First-principles data

ZrO<sub>2</sub> in the tetragonal P42/nmc phase with 12.5% lanthanum and 12.5% niobium substitution on the cation sublattice, cell and ions relaxed to zero stress, single Zr<sub>24</sub>La<sub>4</sub>Nb<sub>4</sub>O<sub>64</sub> SQS cell | r2SCAN+rVV10 | cell volume normalised by the number of cation sites: 34.99 Å^3
Ca,Mo-codoped polar orthorhombic ZrO<sub>2</sub> (Pca2₁) with 3.12% Ca and 3.12% Mo on the cation sites, fully relaxed, one Zr<sub>30</sub>CaMoO<sub>64</sub> SQS, uniform switching through the tetragonal P4_2/nmc structure | r2SCAN+rVV10 | transition-state cell volume normalised by the number of cation sites: 34.20 Å^3 | calculated bandgap energy (at the transition state): 2.45 eV
antipolar orthorhombic (Pbca) HfO2 with Si on 6.25% of the cation sites, clamped to the polar phase's (111) plane at -3% biaxial strain, in its own lowest orientation, one quasi-random Hf30Si2O64 cell | r2SCAN+rVV10 | cell volume normalised by the number of cation sites: 31.67 Å^3 | mean biaxial stress (tension positive): -10.3 GPa
wurtzite-structure ZnO with 50% of its cation sites occupied by Mg, (0001) film, ε<sub>xx</sub> = ε<sub>yy</sub> = 0%, single SQS cell (Zn<sub>24</sub>Mg<sub>24</sub>O<sub>48</sub>), lowest unconstrained switching pathway found, 48 f.u. switched | r2SCAN+rVV10 | transition-state cell volume normalised by the number of cation sites: 23.78 Å^3 | axial ratio c/a at the transition state: 1.604 | calculated bandgap energy (at the transition state): 2.43 eV
polar orthorhombic Hf<sub>0.5</sub>Zr<sub>0.5</sub>O<sub>2</sub> (space group 29) with a cation-site Ge fraction of 6.25%, (001) film, equibiaxial strain +2%, one SQS realization, cell contents Hf<sub>15</sub>Zr<sub>15</sub>Ge<sub>2</sub>O<sub>64</sub> | r2SCAN+rVV10 | cell volume normalised by the number of cation sites: 34.42 Å^3 | mean polar shift of the anions from ideal fluorite positions: 0.207 Å | mean biaxial stress (tension positive): 7.1 GPa
ZrO<sub>2</sub> (polar orthorhombic Pca2₁) doped with Gd on 6.25% of the cation sublattice and charge-balanced by vacancies on 1.56% of O sites, uniform switching with polar-spacer interchange, (001) film, ε<sub>biax</sub> = +3%, one quasirandom Zr<sub>30</sub>Gd<sub>2</sub>O<sub>63</sub> cell | r2SCAN+rVV10 (remark: 4f levels left out) | transition-state cell volume normalised by the number of cation sites: 35.98 Å^3 | calculated bandgap energy (at the transition state): 3.99 eV
wurtzite AlN co-doped with Mg (16.7% of cation sites) and Ta (8.33% of cation sites), (0001) thin film, in-plane biaxial strain -1%, one Al<sub>36</sub>Mg<sub>8</sub>Ta<sub>4</sub>N<sub>48</sub> quasirandom supercell, homogeneous ferroelectric switching along the path through the planar h-BN-like configuration | r2SCAN+rVV10 | transition-state cell volume normalised by the number of cation sites: 19.24 Å^3 | axial ratio c/a at the transition state: 1.424 | calculated bandgap energy (at the transition state): 0.76 eV
tetragonal (P42/nmc) HfO2 with In on 3.12% of the cation sites and Ta on 3.12% of the cation sites, stress-free, one quasi-random Hf30InTaO64 cell | r2SCAN+rVV10 | cell volume normalised by the number of cation sites: 33.09 Å^3
polar orthorhombic (Pca21) ZrO2 with Ce on 6.25% of the cation sites, with the dopants filling adjacent cation planes in turn, normal to the polar phase's b axis, stress-free, Zr30Ce2O64 cell, uniform polarization reversal with oxygen crossing the cation planes, through Pbcm | r2SCAN+rVV10 | transition-state cell volume normalised by the number of cation sites: 33.48 Å^3 | calculated bandgap energy (at the transition state): 2.49 eV
Hf<sub>0.5</sub>Zr<sub>0.5</sub>O<sub>2</sub> (polar orthorhombic Pca2₁) doped with Ga on 6.25% of the cation sublattice and charge-balanced by vacancies on 1.56% of O sites, polar-phase (001) in-plane lattice, ε<sub>∥</sub> = -1%, this phase in its lowest-energy epitaxial orientation, single quasirandom Hf<sub>15</sub>Zr<sub>15</sub>Ga<sub>2</sub>O<sub>63</sub> supercell | r2SCAN+rVV10 | cell volume normalised by the number of cation sites: 32.88 Å^3 | mean biaxial stress (tension positive): -4.5 GPa
HfO<sub>2</sub> (polar orthorhombic Pca2₁) doped with Sb on 18.8% of the cation sublattice and charge-balanced by vacancies on 4.69% of O sites, cell and ions relaxed to zero stress, single Hf<sub>26</sub>Sb<sub>6</sub>O<sub>61</sub> SQS cell | r2SCAN+rVV10 | cell volume normalised by the number of cation sites: 34.32 Å^3 | mean polar shift of the anions from ideal fluorite positions: 0.237 Å
Hf<sub>0.5</sub>Zr<sub>0.5</sub>O<sub>2</sub> (polar orthorhombic Pca2₁) doped with Y on 6.25% of the cation sublattice and charge-balanced by vacancies on 1.56% of O sites, uniform switching with polar-spacer interchange, (111) film, ε<sub>biax</sub> = -1%, one quasirandom Hf<sub>15</sub>Zr<sub>15</sub>Y<sub>2</sub>O<sub>63</sub> cell | r2SCAN+rVV10 | transition-state cell volume normalised by the number of cation sites: 33.55 Å^3 | calculated bandgap energy (at the transition state): 4.09 eV
wz-AlN with In on 16.7% of all cation sites, ordered into alternate cation layers along c, homogeneous ferroelectric switching via the layered hexagonal (h-BN-like) state, Al<sub>40</sub>In<sub>8</sub>N<sub>48</sub> supercell, zero external stress | r2SCAN+rVV10 | transition-state cell volume normalised by the number of cation sites: 21.17 Å^3 | axial ratio c/a at the transition state: 1.286 | calculated bandgap energy (at the transition state): 2.76 eV
polar orthorhombic (Pca21) HfO2 with Sc on 6.25% of the cation sites and Nb on 6.25% of the cation sites, stress-free, one quasi-random Hf28Sc2Nb2O64 cell | r2SCAN+rVV10 | cell volume normalised by the number of cation sites: 32.92 Å^3 | mean polar shift of the anions from ideal fluorite positions: 0.285 Å
polar orthorhombic (Pca21) ZrO2 with Sr on 6.25% of the cation sites and compensating vacancies on 3.12% of the O sites, (001) film at +2% biaxial strain, one quasi-random Zr30Sr2O62 cell | r2SCAN+rVV10 | cell volume normalised by the number of cation sites: 35.39 Å^3 | mean polar shift of the anions from ideal fluorite positions: 0.250 Å | mean biaxial stress (tension positive): 7.1 GPa
ZrO<sub>2</sub> in the tetragonal P42/nmc phase with 6.25% lanthanum and 6.25% vanadium substitution on the cation sublattice, cell and ions relaxed to zero stress, single Zr<sub>28</sub>La<sub>2</sub>V<sub>2</sub>O<sub>64</sub> SQS cell | r2SCAN+rVV10 | cell volume normalised by the number of cation sites: 34.33 Å^3
orthorhombic HfO<sub>2</sub> (Pbcn, nonpolar) doped with 6.25 cation% La and 3.12 anion% F, cell and ions relaxed to zero stress, single Hf<sub>30</sub>La<sub>2</sub>O<sub>62</sub>F<sub>2</sub> SQS cell | r2SCAN+rVV10 | cell volume normalised by the number of cation sites: 37.15 Å^3
tetragonal HfO<sub>2</sub>:Ti (P42/nmc, Ti at 6.25% of cations), polar-phase (001) in-plane lattice, ε<sub>∥</sub> = -1%, this phase in its lowest-energy epitaxial orientation, single quasirandom Hf<sub>30</sub>Ti<sub>2</sub>O<sub>64</sub> supercell | r2SCAN+rVV10 (remark: the tetragonal cell is distorted, and is tetragonal only on average) | cell volume normalised by the number of cation sites: 32.67 Å^3 | mean biaxial stress (tension positive): -5.0 GPa
Gd:Hf<sub>0.5</sub>Zr<sub>0.5</sub>O<sub>2</sub> in the antipolar Pbca phase, 6.25 cation% Gd, with compensating V_O on 1.56% of O sites, polar-phase (001) in-plane lattice, ε<sub>∥</sub> = -1%, this phase in its lowest-energy epitaxial orientation, single quasirandom Hf<sub>15</sub>Zr<sub>15</sub>Gd<sub>2</sub>O<sub>63</sub> supercell | r2SCAN+rVV10 | cell volume normalised by the number of cation sites: 33.44 Å^3 | mean biaxial stress (tension positive): -3.1 GPa
layered hexagonal Ga<sub>0.75</sub>Sc<sub>0.25</sub>N alloyed with Gd (2.08% of the cation sublattice), flat layers imposed, cell and ions relaxed to zero stress, single Ga<sub>35</sub>Sc<sub>12</sub>GdN<sub>48</sub> SQS cell | r2SCAN+rVV10 | cell volume normalised by the number of cation sites: 23.34 Å^3 | axial ratio c/a: 1.334
antipolar orthorhombic (Pbca) ZrO2 with Sc on 6.25% of the cation sites and compensating vacancies on 1.56% of the O sites, clamped to the polar phase's (001) plane at -3% biaxial strain, in its own lowest orientation, one quasi-random Zr30Sc2O63 cell | r2SCAN+rVV10 | cell volume normalised by the number of cation sites: 33.20 Å^3 | mean biaxial stress (tension positive): -4.0 GPa
wurtzite GaN co-doped with Zn (4.17% of cation sites) and Nb (2.08% of cation sites), zero stress, one Ga<sub>45</sub>Zn<sub>2</sub>NbN<sub>48</sub> SQS supercell, coherent switching path through the planar layered-hexagonal structure | r2SCAN+rVV10 | transition-state cell volume normalised by the number of cation sites: 22.36 Å^3 | axial ratio c/a at the transition state: 1.427 | calculated bandgap energy (at the transition state): 1.85 eV
Ca-doped, O-deficient tetragonal HfO<sub>2</sub> (P42/nmc) with Ca on 3.12% of cation sites and compensating vacancies on 1.56% of O sites, polar-phase (001) in-plane lattice, ε<sub>∥</sub> = -1%, this phase in its lowest-energy epitaxial orientation, single quasirandom Hf<sub>31</sub>CaO<sub>63</sub> supercell | r2SCAN+rVV10 | cell volume normalised by the number of cation sites: 32.72 Å^3 | mean biaxial stress (tension positive): -3.8 GPa
O-deficient orthorhombic Pca2_1 Hf<sub>0.25</sub>Zr<sub>0.75</sub>O<sub>2</sub> with uncompensated vacancies on 6.25% of the O sites, cell and ions relaxed to zero stress, single Zr<sub>24</sub>Hf<sub>8</sub>O<sub>60</sub> SQS cell | r2SCAN+rVV10 | cell volume normalised by the number of cation sites: 33.47 Å^3 | mean polar shift of the anions from ideal fluorite positions: 0.307 Å
polar orthorhombic (Pca21) Hf0.5Zr0.5O2 with Ni on 9.38% of the cation sites and compensating vacancies on 4.69% of the O sites, stress-free, one quasi-random Zr15Hf14Ni3O61 cell | r2SCAN+rVV10 | cell volume normalised by the number of cation sites: 33.21 Å^3 | mean polar shift of the anions from ideal fluorite positions: 0.237 Å | total magnetization of the cell, spin only, initialized ferromagnetically: 6 Bohr magnetons
Ca+Zr co-substituted AlN in the zinc blende structure (cation site fractions: Ca 25%, Zr 25%), cell and ions relaxed to zero stress, single Al<sub>24</sub>Ca<sub>12</sub>Zr<sub>12</sub>N<sub>48</sub> SQS cell | r2SCAN+rVV10 | cell volume normalised by the number of cation sites: 26.43 Å^3
wurtzite-structure AlN with 8.33% of its cation sites occupied by La, (0001) film, equibiaxial strain +1%, one SQS realization, cell contents Al<sub>44</sub>La<sub>4</sub>N<sub>48</sub> | r2SCAN+rVV10 | cell volume normalised by the number of cation sites: 22.51 Å^3 | axial ratio c/a: 1.570 | average internal structural parameter u: 0.3857 | mean biaxial stress (tension positive): 3.9 GPa
Hf<sub>0.5</sub>Zr<sub>0.5</sub>O<sub>2</sub> (polar orthorhombic Pca2₁) doped with Mg on 6.25% of the cation sublattice and charge-balanced by vacancies on 3.12% of O sites, cell and ions relaxed to zero stress, single Hf<sub>15</sub>Zr<sub>15</sub>Mg<sub>2</sub>O<sub>62</sub> SQS cell | r2SCAN+rVV10 | cell volume normalised by the number of cation sites: 33.43 Å^3 | mean polar shift of the anions from ideal fluorite positions: 0.244 Å
Sc,Nb-codoped polar orthorhombic ZrO<sub>2</sub> (Pca2₁) with 3.12% Sc and 3.12% Nb on the cation sites, cell and ions relaxed to zero stress, single Zr<sub>30</sub>ScNbO<sub>64</sub> SQS cell | r2SCAN+rVV10 | cell volume normalised by the number of cation sites: 33.77 Å^3 | mean polar shift of the anions from ideal fluorite positions: 0.287 Å
12.5 cat.% Ge-doped tetragonal ZrO<sub>2</sub> (P42/nmc), dopants filling adjacent cation planes in turn normal to the polar-phase c axis, fully relaxed Zr<sub>28</sub>Ge<sub>4</sub>O<sub>64</sub> supercell | r2SCAN+rVV10 | cell volume normalised by the number of cation sites: 33.18 Å^3
non-polar orthorhombic (Pbcn) HfO2 with Ca on 3.12% of the cation sites, compensating vacancies on 1.56% of the O sites and uncompensated vacancies on 1.56% of the O sites, cell and ions relaxed to zero stress, single Hf<sub>31</sub>CaO<sub>62</sub> SQS cell | r2SCAN+rVV10 | cell volume normalised by the number of cation sites: 36.33 Å^3
wurtzite-structure Al<sub>0.83</sub>Sc<sub>0.17</sub>N with 8.33% of its cation sites occupied by Ga, stress-free, one Al<sub>36</sub>Sc<sub>8</sub>Ga<sub>4</sub>N<sub>48</sub> SQS, most favourable unconstrained ferroelectric reversal path identified in a cell of 48 f.u. | r2SCAN+rVV10 | transition-state cell volume normalised by the number of cation sites: 22.39 Å^3 | axial ratio c/a at the transition state: 1.578 | calculated bandgap energy (at the transition state): 3.65 eV